According to r2SCAN, monoclinic Al1 Ca1 Li1 Mg1 S4 (110) (Pc, no. 7) has a specific surface energy of 0.60 J m-2. At the r2SCAN+rVV10 level, spinel MgRh2O4 (111) shows a specific surface energy of 2.19 J m-2. According to r2SCAN, the (010) surface of YMg5Al9C10 (Cm) has a specific surface energy of 2.27 J m-2. According to r2SCAN+rVV10, orthorhombic Ge3 Li1 Sr2 (111) (Fddd, no. 70) has a specific surface energy of 0.91 J m-2. According to r2SCAN, trigonal Mn3 Ni2 Rh1 (11-20) (P-3m1, no. 164) has a specific surface energy of 2.17 J m-2. At the r2SCAN level, rhombohedral In2 Se3 (0001) (R3m, no. 160) (remark: may be polar) shows a specific surface energy of 0.09 J m-2. According to r2SCAN, tetragonal Bi1 O4 Ra2 (211) (I4/mmm, no. 139) has a specific surface energy of 0.56 J m-2. At the r2SCAN+rVV10 level, tetragonal Ca1 Sn1 Te2 (111) (P4/nmm, no. 129) shows a specific surface energy of 0.41 J m-2. According to r2SCAN+rVV10, monoclinic As1 Bi1 Rh2 Te2 (100) (P2_1, no. 4) has a specific surface energy of 1.02 J m-2. According to r2SCAN+rVV10, the (0001) surface of ScSiTe3 (R-3) has a specific surface energy of 0.14 J m-2. At the r2SCAN level, hexagonal C8 Ge1 Si7 (10-11) (P6_3mc, no. 186) (remark: may be polar) shows a specific surface energy of 3.24 J m-2. According to r2SCAN, the (110) surface of Pd2H3 (Fdd2) (remark: perhaps lowered by a distortion) has a specific surface energy of 0.38 J m-2. At the r2SCAN level, tetragonal Cu1 Nb2 Ti1 (112) (P4/nmm, no. 129) shows a specific surface energy of 2.17 J m-2. According to r2SCAN, orthorhombic Ga3 Ge1 Mg1 N5 (111) (C222_1, no. 20) (remark: may be polar) has a specific surface energy of 2.24 J m-2. At the r2SCAN level, orthorhombic Al1 S3 Y1 (121) (Pnma, no. 62) shows a specific surface energy of 0.62 J m-2. At the r2SCAN level, the (100) surface of BaCaSi (Pnma) shows a specific surface energy of 0.58 J m-2. At the r2SCAN level, tetragonal Mo1 Si1 V2 (101) (P4_2/mmc, no. 131) shows a specific surface energy of 2.86 J m-2. At the r2SCAN level, the (0001) surface of Ga6ON5 (R3m) (remark: may be polar) shows a specific surface energy of 0.70 J m-2. According to r2SCAN, cubic Ba2 Cd1 O6 Ta1 (331) (Fm-3m, no. 225) (another cut) has a specific surface energy of 0.97 J m-2. According to r2SCAN, tetragonal Cd1 Hg1 Mg2 S4 (100) (P-42m, no. 111) has a specific surface energy of 0.74 J m-2. At the r2SCAN level, rhombohedral F1 Hf4 In2 N8 Na3 (0001) (R-3m, no. 166) shows a specific surface energy of 0.99 J m-2. According to r2SCAN, cubic Cu1 Li1 Se1 (110) (F-43m, no. 216) has a specific surface energy of 0.39 J m-2. At the r2SCAN level, trigonal Ca1 Pd6 Sb6 Sr2 Ti3 (11-20) (P-3m1, no. 164) shows a specific surface energy of 0.98 J m-2. At the r2SCAN level, monoclinic Cs3 Na2 O8 Tl1 V2 (001) (Pm, no. 6) shows a specific surface energy of 0.34 J m-2.